DFT results

Within DFT-HSE06, bromine at the sulfur position (site 2 of 3) in wurtz-stannite Ag2CdGeS4 (1 of 16 replaced) is found to have a substitution energy of 1.09 eV. Within DFT (LDA), germanium at the gallium position in GaAl2P3 [P31m, no. 157] (1 of 6 replaced) (remark: doubtful: it includes the strain energy of another functional's geometry) is found to have a substitution energy of 1.40 eV. Within DFT-PBEsol, Bi substituting for Se in Ni3Se4O10Cl2 [C2/m] (1 in 8) (remark: not the ground state) is found to have a substitution energy of -0.26 eV. Within rSCAN, germanium at the arsenic position (next to 1 Cs, 3 K and 7 Rb) in ordered Cs0.5Rb1.5KAs [P3m1, no. 156] (1 of 8 replaced) (remark: doubtful: it includes the strain energy of another functional's geometry) is found to have a substitution energy of 2.26 eV. Lithium at the tantalum position in D022 tantalum trialuminide (1 of 9 replaced) was studied in SevenNet-0 (machine-learned potential), where its substitution energy equals 0.56 eV. Hf substituting for Zr in ZrPd6In [P4/mmm] (1 in 4) was studied in DFT-PBEsol, where its substitution energy equals -0.20 eV. Within optB86b-vdW, gold at the tin position in kesterite-type CZTS (1 of 4 replaced) (remark: doubtful: it includes the strain energy of another functional's geometry) is found to have a substitution energy of 1.97 eV. Mo substituting for Ta in TaP [I41md] (1 in 18) was studied in DFT-PBEsol, where its substitution energy equals 0.62 eV.